According to DD-r2SCAN, Au on Ga's site in zinc-blende GaP (F-43m) (in its lowest form at each charge) (remark: the spin is unsure; not checked against measurements) has a transition level above valence band (0/-1) of 0.62 eV, a pressure coefficient of the transition level's height above the valence band (0/-1) of -1 meV/GPa and a pressure coefficient of the transition level's depth below the conduction band (0/-1) of -16 meV/GPa.
According to DFT (r2SCAN), indium segregated at the Mo(110)∥TiN(001) coincidence interface (0.84 nm² of interface per solute atom, surface cell ratio 12:10, relative rotation 26.2°, residual TiN strain -1.9% / -4.1%) (remark: not checked against measurements; an idealized interface, with no sites tried inside the TiN) has a segregation energy from a substitutional site in bulk Mo (negative if bound) (most stable site) of -0.52 eV.
According to r2SCAN+rVV10, one NO molecule in TiSi2O6 in the amorphous state (at one cell's bottleneck, in a ring of 3 Ti, 4 Si and 7 O atoms, centred 1.97 Å from the nearest atom of the undisturbed glass, closest contact N to O 2.40 Å) (remark: a learned potential made the glass; the search can miss sites where the gas takes an electron or reacts) has a length of the hop over the barrier of 5.0 Å, a largest net move of an atom of the glass in the hop over the barrier of 0.1 Å, a barrier of that single hop from its shallower side (at coarser settings) of 0.65 eV and a barrier of that single hop from its deeper side (at coarser settings) of 0.88 eV.
According to PW6B95-D3(BJ)//ωB97X-D3(BJ), the gas-phase protolysis ScCp2Cl + CH3CH2OH → Sc(CH3CH2O)Cp2 + HCl (remark: the same calculation in ωB97M-V missed its lab check on transition metals' reaction enthalpies) has a reaction enthalpy at 298 K of 52.3 kJ/mol.
At the LAK on r2SCAN geometries level, an O atom (bonded to 1 In and 3 Zn; 3.39 Å from the defect) at an O vacancy holding one H (charge -1; as H on metal; the missing O was bonded to 1 Ga and 3 Zn; nearest metals Zn at 1.5 Å, Ga at 1.7 Å, Zn at 2.0 Å, Zn at 2.3 Å and Ga at 3.4 Å) in amorphous oxide with a metal composition of In:Ga:Zn = 1:3:6 (remark: such values missed their lab check; a learned potential made the glass; metals trap two of the electrons, and in HSE06 such forms are almost never as stable as charge +1) shows a quadrupole coupling C_Q of ¹⁷O of 1.39 MHz.
At the hybrid DFT (HSE06) level, F-for-O substitution in a monoclinic HfO2(001) stack with Ti3AlC(001) electrodes on both sides (5.4 angstrom from the electrode's outer atomic plane at interface no. 1, inside monoclinic HfO2, bonding partners 3 Hf, 7.5×10¹³ per square centimetre) (remark: one site in one model; run without spin) shows a number of Bader electrons that the electrode gains from the defect of -0.34, a length of the F atom's shortest bond, to Hf of 2.230 Å and a Bader charge of the F atom of -0.85 e.
According to HSE06 on r2SCAN+rVV10 geometries, polar Pca2₁ HfO2 containing Y on 6.25% of cation sites together with compensating O-site vacancies on 1.56% of O sites ((001) film, equibiaxial strain +3%, one SQS realization (Hf30Y2O63), lowest unconstrained path found for polarization switching in 32 f.u.) (remark: not checked against measurements; the path passes a structure below both polar states; its saddle is one of uniform reversal) has a switching barrier of 13.7 meV per formula unit.
According to r2SCAN on r2SCAN+rVV10 geometries, the adsorbed product of the step O-H* + Sn(NMe2)4 → O-Sn(NMe2)3* + HNMe2 on Ge(100)-(2×1), with one OH and one H on each dimer, and every OH on the same side of the row (coverage 0.78 per nm²) (remark: the product may have lower forms) has a shift of the vacuum level by the adsorbate (relative to the adsorbate-free surface) of -0.55 eV.
At the r2SCAN+rVV10 level, the band of the bend of CH bonded to two C and O (mixed with the umbrella of CH3 bonded to C; 2 modes per cell) at the reacting site after the step O-SiMe3* + AlMe2(OiPr) → O-AlMe(OiPr)* + SiMe4 (earlier: SiMe3(NMe2) binds at O-H and loses NMe2 as HNMe2) on hydroxylated α-cristobalite SiO2(101) (single silanols, 4.9 OH/nm²) (slab model with a cell area of 1.6 nm²) (remark: not checked against measurements; the product may have lower forms) shows an infrared intensity (per cell, field normal to the surface) of 7.2 km/mol.
According to DFT (r2SCAN), vacancy-assisted tungsten migration in cubic Al1 Ru1 (Pm-3m) (starting from an W_Ru–V_Ru pair, whose minimum-energy arrangement puts W on the Al sublattice) (remark: this method missed its lab check; an upper bound) has an activation energy of diffusion at a fixed vacancy concentration of 1.77 eV.
At the RPBE//rev-vdW-DF2 level, cleavage of MoO2Br2* into MoOBr2* + O* on a tetragonal MoSi2(112) slab terminated by Si and pre-covered by 6.5 CH3 per nm² (periodic surface cell of 1.24 square nanometres) (remark: the layer has a lower arrangement that the search missed; the saddle has no imaginary mode on a rigid slab; the surface itself rearranges; the layer rearranges into a higher form than its reference, and a lower one may exist; may include a further rebuilding of the surface) shows an energy of the transition state relative to the gas-phase reactant of 1.66 eV and an energy of the transition state less that on the clean surface, both relative to the gas of 2.70 eV.
According to HSE06 on r2SCAN geometries, an O atom (bonded to 1 Ga and 2 Zn; 1.77 Å from the defect) at interstitial H (charge +1; as a hydroxyl; nearest metals Zn at 2.3 Å, Zn at 2.3 Å, Ga at 2.4 Å, Zn at 2.5 Å and Ga at 3.0 Å) in amorphous GaZnO_x (Ga/Zn = 1/1) (remark: such values missed their lab check; a learned potential made the glass) has a quadrupole coupling C_Q of ¹⁷O of 5.44 MHz.
At the r2SCAN+rVV10 level, a bilayer of GaSe-type GaInS2 (S-Ga-In-S from the bottom) on GaSe with its upper layer shifted 1/6 of the cell's long diagonal from AbbA AbbA stacking (sites lettered from the bottom, anions in capitals, strained to a common lattice, AbbA BccB is at 1/3) (remark: not checked against measurements) shows an energy relative to AbbA BccB stacking of 45.00 meV per unit cell, an interlayer spacing between the facing atomic planes of 3.604 Å and an electrostatic potential step (vacuum above minus below) of -374.7 mV.
At the optB88-vdW//rev-vdW-DF2 level, the reaction MoHCp(CO)3* → MoH(CO)3* + (Cp)* on Mo(110) precovered with 9.1 NH per nm² (periodic surface cell of 1.75 square nanometres) (remark: the same calculation in rev-vdW-DF2 missed its lab check on clean surfaces' barriers; the layer has a lower arrangement that the search missed; the barrier may be far too high, as the path may not begin at the reactant's lowest pose; only an estimate, as no saddle converged) shows an energy of the transition state relative to the gas-phase reactant of -0.91 eV.
According to rev-vdW-DF2, WO2Cl2 adsorbed on Si-terminated tetragonal WSi2(112) precovered with 14.5 Si per nm² (1.24 nm² cell) (remark: this method missed its lab check on clean surfaces; the surface itself rearranges; the search may have missed a lower arrangement of the layer) has an adsorption energy (negative if bound) of -2.22 eV.
At the HISS level, substitutional platinum (PtC) in cubic C (Fd-3m) (total magnetic moment 3 μB for q = -1 and 2 μB for q = -2) (remark: such values missed their lab check) shows a relaxation energy (charge -1, from the geometry of charge -2) of 0.22 eV, a Huang Rhys factor (charge -1, from the geometry of charge -2) of 7.6, an effective phonon energy (charge -1, along the -1/-2 configuration coordinate) of 29 meV, a relaxation energy (charge -2, from the geometry of charge -1) of 0.22 eV, a Huang Rhys factor (charge -2, from the geometry of charge -1) of 7.5 and an effective phonon energy (charge -2, along the -1/-2 configuration coordinate) of 30 meV.
At the rev-vdW-DF2//r2SCAN+rVV10 level, the etch step NF3(g) → 2 F (each on 1 Zr) + F (on 2 Zr) + N (on 1 O), which forms NO, with the surface's Zr-O and Zr-O parted, where the NO is held as a cation (NF3 breaking its N-F bond) on bare monoclinic ZrO2(-111) (1.33 nm² cell) (remark: not checked against measurements) shows an activation barrier (from the adsorbed state) of 0.17 eV, a transition-state energy (relative to the separated reactants) of -0.16 eV, a reverse barrier of 4.97 eV and an overall barrier (largest rise from any state to a later one) of 0.17 eV.
According to binary-encounter-Bethe (BEB) theory on Hartree-Fock orbitals with an ωB97M-V threshold, gaseous As(vinyl)2 (name: divinylarsenic) (remark: this method missed its lab check) has a peak total electron-impact ionization cross section of 13.5 Å².
At the DD-PBE0 on HSE06 geometries level, the titanium–fluorine complex (TiHf–FO) in zircon-type HfSiO4 (charge 0, spin 1/2, about Cs symmetry, nucleus: O with 1 Si at 1.63 Å, 1 Ti at 2.11 Å and 1 Hf at 2.25 Å, 2.11 Å from the atom with the most spin, mean of 2 alike) shows an isotropic ¹⁷O hyperfine coupling a of 4.33 MHz, an axial ¹⁷O hyperfine coupling b (A∥ = a + 2b) of -0.43 MHz and a net spin on the atom (in its Voronoi cell) of 0.001 electrons.
According to rev-vdW-DF2, CH3CH2I* → CH2CH2I* + H* on Ir(111) at a MeCp precoverage of 1.9 nm⁻² (periodic surface cell of 1.61 square nanometres) (remark: this method missed its lab check on clean surfaces' barriers; the clean surface's cell may differ in width; further bonds break past the saddle) has an energy of the transition state less that on the clean surface, both relative to the gas of 0.39 eV.
According to r2SCAN+rVV10, a ferroelectric o-phase (Pca21) Hf0.5Zr0.5O2 (001) layer between two grounded W (110) contacts (8 cation planes, ordered cation sublattice, film's in-plane lattice imposed on bcc W, abrupt monodomain model, top interface with Y on all outermost cation sites and a deficit of 1/2 O per such site, P (from cubic fluorite) pointing away from the bottom interface) (remark: not checked against measurements) has an out-of-plane electric field in the film (negative if it opposes the polarization) of -2.0 MV/cm.
According to PBEsol on r2SCAN geometries, vacancy-assisted lithium migration in cubic Al1 Ir1 (Pm-3m) (Ir-site substitutional–vacancy pair, vacancy also on the Ir site) (remark: not checked against measurements; may not be converged with the cell's size) has a solute-vacancy binding energy (positive if they attract) of -0.11 eV.
According to r2SCAN+rVV10, the band of the antisymmetric C-H stretch of CH3 bonded to three Rh (2 modes per cell) at the reacting site after the step InMe3 → InMe2* + Me* on uncovered (111) face of rhodium (slab model with a cell area of 1.0 nm²) (remark: the product may have lower forms) has a mean length of the stretching bonds of 1.117 Å and a Cartesian force constant between the bond's two atoms (along the bond) of 24.5 eV/Å².
According to HISS, an O vacancy holding one H in amorphous In2O3 (in cells of 150 atoms) (remark: a learned potential made the glass; not checked against measurements) has a standard deviation over sites of the reaction energy per H of filling the vacancy from H2 gas (charge 0 when empty and +1 when filled, Fermi level at the conduction band minimum) of 0.53 eV and a standard deviation over sites of the reaction energy per H of filling the vacancy from H2 gas (charge +2 when empty and +1 when filled, Fermi level at the conduction band minimum) of 0.34 eV.